First-principles data

According to HSE06 on r2SCAN+rVV10 geometries, zinc blende AlN co-doped with 8.33% Li and 8.33% P on the cation sites (zero pressure, one Al40Li4P4N48 SQS) (remark: not checked against measurements) has a ΔE_VBM with respect to the wurtzite phase (aligned at anion sites) of 0.60 eV and a ΔCBM vs. wurtzite, anion alignment of 0.18 eV.